| crystal | symmetry | functional | result |
|---|---|---|---|
| Ba2Cu4Sb3As | P-4m2 | DFT (r2SCAN) | mean Bader basin volume (Ba) 25.5 Å³; mean Bader basin volume (Cu) 16.1 Å³; mean Bader basin volume (Sb) 29.2 Å³; mean Bader basin volume (As) 24.5 Å³ |
| SrMgNiGa | R3m | DFT (r2SCAN) | mean Bader basin volume (Sr) 23.0 Å³; mean Bader basin volume (Mg) 13.8 Å³; mean Bader basin volume (Ni) 28.8 Å³; mean Bader basin volume (Ga) 27.4 Å³ |
| V3(PO4)2 | P21/c | r²SCAN+U | mean Bader basin volume (V) 12.0 Å³; mean Bader basin volume (P) 2.8 Å³; mean Bader basin volume (O) 15.5 Å³ |
| ordered SrSe0.5S0.5 | R3m | r²SCAN+rVV10 | mean Bader basin volume (Sr) 19.7 Å³; mean Bader basin volume (Se) 40.3 Å³; mean Bader basin volume (S) 36.2 Å³ |
| BaSr2RuO5 | Immm | DFT (r2SCAN) | mean Bader basin volume (Ba) 24.0 Å³; mean Bader basin volume (Sr) 16.6 Å³; mean Bader basin volume (Ru) 10.4 Å³; mean Bader basin volume (O) 13.9 Å³ |
| PuP2O6F2 | C2/m | r²SCAN+rVV10 | mean Bader basin volume (Pu) 16.4 Å³; mean Bader basin volume (P) 2.8 Å³; mean Bader basin volume (O) 17.0 Å³; mean Bader basin volume (F) 14.9 Å³ |
| Sc5Mg2NiPd2 | P4/mbm | DFT (r2SCAN) | mean Bader basin volume (Sc) 13.8 Å³; mean Bader basin volume (Mg) 16.3 Å³; mean Bader basin volume (Ni) 31.3 Å³; mean Bader basin volume (Pd) 35.3 Å³ |
| CaCu2Ge | P63/mmc | DFT (r2SCAN) | mean Bader basin volume (Ca) 14.7 Å³; mean Bader basin volume (Cu) 17.7 Å³; mean Bader basin volume (Ge) 23.5 Å³ |
| Li2CaP2O7 | R32 | DFT (r2SCAN) | mean Bader basin volume (Li) 3.4 Å³; mean Bader basin volume (Ca) 12.5 Å³; mean Bader basin volume (P) 2.8 Å³; mean Bader basin volume (O) 17.9 Å³ |
| Y3PdAu2In3 | P-62m | DFT (r2SCAN) | mean Bader basin volume (Y) 15.9 Å³; mean Bader basin volume (Pd) 22.8 Å³; mean Bader basin volume (Au) 30.0 Å³; mean Bader basin volume (In) 23.6 Å³ |
| CrNiRu | P21/m | DFT (r2SCAN) | mean Bader basin volume (Cr) 10.0 Å³; mean Bader basin volume (Ni) 11.3 Å³; mean Bader basin volume (Ru) 15.3 Å³ |
| CaV4O6 | P21/m | r²SCAN+U | mean Bader basin volume (Ca) 10.8 Å³; mean Bader basin volume (V) 8.6 Å³; mean Bader basin volume (O) 11.7 Å³ |
| Mg3NiPd2 | P-3m1 | DFT (r2SCAN) | mean Bader basin volume (Mg) 5.5 Å³; mean Bader basin volume (Ni) 21.2 Å³; mean Bader basin volume (Pd) 26.4 Å³ |
| BaRh2In2 | I4/mmm | DFT (r2SCAN) | mean Bader basin volume (Ba) 26.6 Å³; mean Bader basin volume (Rh) 23.8 Å³; mean Bader basin volume (In) 23.0 Å³ |
| olivine-type Ca2GeS4 | - | r²SCAN+rVV10 | mean Bader basin volume (Ca) 13.7 Å³; mean Bader basin volume (Ge) 13.0 Å³; mean Bader basin volume (S) 33.6 Å³ |
| V6FeCo | Pm-3 | DFT (r2SCAN) | mean Bader basin volume (V) 11.1 Å³; mean Bader basin volume (Fe) 16.0 Å³; mean Bader basin volume (Co) 16.2 Å³ |
| Sc2Zr3Sb3 | P63/mcm | DFT (r2SCAN) | mean Bader basin volume (Sc) 12.1 Å³; mean Bader basin volume (Zr) 19.6 Å³; mean Bader basin volume (Sb) 31.8 Å³ |
| BaFePuO6 | P-31c | r²SCAN+U | mean Bader basin volume (Ba) 26.1 Å³; mean Bader basin volume (Fe) 7.8 Å³; mean Bader basin volume (Pu) 13.1 Å³; mean Bader basin volume (O) 16.1 Å³ |
| CsTl2LaF6 | R3 | DFT (r2SCAN) | mean Bader basin volume (Cs) 37.0 Å³; mean Bader basin volume (Tl) 33.1 Å³; mean Bader basin volume (La) 20.3 Å³; mean Bader basin volume (F) 18.2 Å³ |
| AgCl4F | C2/c | r²SCAN+rVV10 | mean Bader basin volume (Ag) 20.2 Å³; mean Bader basin volume (Cl) 26.2 Å³; mean Bader basin volume (F) 12.6 Å³ |
| MgVNi6 | P4/mmm | DFT (r2SCAN) | mean Bader basin volume (Mg) 4.8 Å³; mean Bader basin volume (V) 9.0 Å³; mean Bader basin volume (Ni) 12.7 Å³ |
| C4H4O2 | P-1 | r²SCAN+rVV10 | mean Bader basin volume (C) 10.9 Å³; mean Bader basin volume (H) 4.9 Å³; mean Bader basin volume (O) 16.3 Å³ |
| U3Rh4Sn13 | Pm-3n | DFT (r2SCAN) | mean Bader basin volume (U) 23.1 Å³; mean Bader basin volume (Rh) 20.3 Å³; mean Bader basin volume (Sn) 23.6 Å³ |
| BaSr7Cu2Co6O24 | Amm2 | r²SCAN+U | mean Bader basin volume (Ba) 19.4 Å³; mean Bader basin volume (Sr) 15.0 Å³; mean Bader basin volume (Cu) 7.5 Å³; mean Bader basin volume (Co) 6.7 Å³; mean Bader basin volume (O) 11.5 Å³ |
| Cu3V2F12·12H2O | P-1 | r²SCAN+U | mean Bader basin volume (Cu) 9.3 Å³; mean Bader basin volume (V) 7.8 Å³; mean Bader basin volume (O) 16.0 Å³; mean Bader basin volume (H) 1.6 Å³; mean Bader basin volume (F) 14.6 Å³ |
| Pt6Zn5In | Immm | DFT (r2SCAN) | mean Bader basin volume (Pt) 18.6 Å³; mean Bader basin volume (Zn) 10.3 Å³; mean Bader basin volume (In) 13.5 Å³ |
| Ta2NbMn3 | P4/mmm | DFT (r2SCAN) | mean Bader basin volume (Ta) 14.6 Å³; mean Bader basin volume (Nb) 14.1 Å³; mean Bader basin volume (Mn) 13.9 Å³ |
| LiThF5 | I41/a | DFT (r2SCAN) | mean Bader basin volume (Li) 3.0 Å³; mean Bader basin volume (Th) 16.2 Å³; mean Bader basin volume (F) 14.1 Å³ |
| Ba2Fe(BO3)2 | P-1 | r²SCAN+U | mean Bader basin volume (Ba) 21.9 Å³; mean Bader basin volume (Fe) 9.8 Å³; mean Bader basin volume (B) 1.6 Å³; mean Bader basin volume (O) 14.0 Å³ |
| Mg4IrPd3 | P4/mmm | DFT (r2SCAN) | mean Bader basin volume (Mg) 5.3 Å³; mean Bader basin volume (Ir) 28.8 Å³; mean Bader basin volume (Pd) 24.3 Å³ |
| CsCuPaTe4 | P21/m | r²SCAN+rVV10 | mean Bader basin volume (Cs) 37.4 Å³; mean Bader basin volume (Cu) 15.2 Å³; mean Bader basin volume (Pa) 21.9 Å³; mean Bader basin volume (Te) 39.0 Å³ |
| PdAu2Sn3 | R-3c | DFT (r2SCAN) | mean Bader basin volume (Pd) 20.2 Å³; mean Bader basin volume (Au) 23.3 Å³; mean Bader basin volume (Sn) 21.4 Å³ |